## TiNbN2 [Pmm2, orthorhombic]
GGA-PBE results
lattice constant a: 2.793 Å
lattice constant b: 2.929 Å
lattice constant c: 5.082 Å

## InAlSbAs [P3m1, trigonal]
r²SCAN results
lattice constant a: 4.316 Å
lattice constant c: 21.49 Å

## In2SeS [R3m], sheet, 4 layers
r2SCAN+D3(BJ) results
electron effective mass: 0.19 m_e

## 3C-carborundum, phosphorus at the carbon position (P_C), 1/16 substitution
PET-OMat-S (machine-learned potential) results
substitution energy: 1.37 eV

## W2MoS4Se2, phosphorus at the selenium position (P_Se) (next to 2 Mo and 1 W) in a sheet, 1/6 substitution
GGA-PBE results
remark: doubtful: it includes the strain energy of another functional's geometry
substitution energy: 1.32 eV

## CsKAgBiI5Br [Imm2, orthorhombic]
GGA-PBEsol results
volume: 40.9 Å³/atom

## double perovskite barium iron molybdenum oxide, tungsten at the molybdenum position (W_Mo), 1/4 substitution
r²SCAN results
density of states within about 0.4 eV of the Fermi level: 0.191 states/eV per atom
spin polarisation near the Fermi level: -99.51 %
net spin moment of the cell: 16 μB
largest spin moment on one atom: 3.890 μB

## HfSnSSe3 [P3m1, trigonal], neutral selenium-site vacancy (V_Se) (site 2 of 3), cell size N_atoms = 24
revTPSS results
computed widest gap near the Fermi level: 0.478 eV
computed gap between filled and empty levels: 0.478 eV

## MgZn5O6 [Cm, monoclinic]
rSCAN results
remark: doubtful: it includes the strain energy of another functional's geometry
formation energy: -1.89 eV/atom

## Co3Cu3Al2 [R-3m], (10-10) surface, 3.5 Å film
EAM (force field) results
surface energy: 1.82 J/m2

## Bi2Sb2Se3S3 [Cm, monoclinic]
PBE+D3(BJ) results
volume: 25.9 Å³/atom

## GaSbTe3 [R3m], Pb substituting for Ga, 25% Pb
PBE+D3(BJ) results
lattice constant a: 4.172 Å
lattice constant c: 29.16 Å
mean distance from the doped site to its 6 nearest neighbours: 3.087 Å
change in volume per atom: 3.296 %

## TaTi3Si4 [Pmmm], Sb substituting for Si (site 1 of 2), 1 in 16
RPBE results
density of states within about 0.4 eV of the Fermi level: 0.587 states/eV per atom

## WTiSi2(010) slab [P-6m2, hexagonal], thickness t = 4.5 Å
GGA-PBE results
mean distance to the nearest neighbour: 2.521 Å
distance between the film's outermost nuclei: 2.784 Å
shortest distance between two atoms: 2.395 Å

## CoCu2 [C2/m, monoclinic]
GGA-PBEsol results
lattice constant a: 8.359 Å
lattice constant b: 2.478 Å
lattice constant c: 7.089 Å
density: 9.340 g/cm³
mean distance to the nearest neighbour: 2.448 Å
β of the conventional cell: 115.7 °

## MgHgZn2S4 [P3m1], neutral Cu interstitial, 32-atom cell
r²SCAN results
computed widest gap near the Fermi level: 0.682 eV
computed gap between filled and empty levels: 0.000 eV